Within optB88-vdW//rev-vdW-DF2, the reaction chd* → cyclo[CH2CHCHCHCHCH]* + H* on Ru(0001) precovered with 9.8 O per nm² (1.02 nm² cell, chd: 1,3-cyclohexadiene) (remark: the same calculation in rev-vdW-DF2 missed its lab check on clean surfaces' barriers; an adsorbed state may be short-lived) is found to have a reverse activation barrier from the separately adsorbed products of 0.61 eV.

Within RPBE//rev-vdW-DF2, Si₂H₆(a) → SiH₃SiH₂(a) + H(a) on the Mo(110) surface with a preadsorbed oxygen density of 8.0 atoms/nm² (supercell area of 1.12 nm²) (remark: the layer rearranges into a higher form than its reference, and a lower one may exist; an adsorbate has partly split) is found to have a reverse activation barrier from the separately adsorbed products of 0.31 eV.